gaseous Re(C8H7)(CO)3 (C8H7 has SMILES C1=Cc2ccc[c-]2C1), of the crystal in space group P-1, Z = 2 (primitive cell); rev-vdW-DF2; μ: 5.62 D; lowest harmonic vibrational frequency: 6 cm^-1; mean bond length ⟨d(Re–C)⟩: 2.173 Å
gaseous Ir(acac)2I, acac: acetylacetonate; ωB97X-D3(BJ); μ: 2.17 D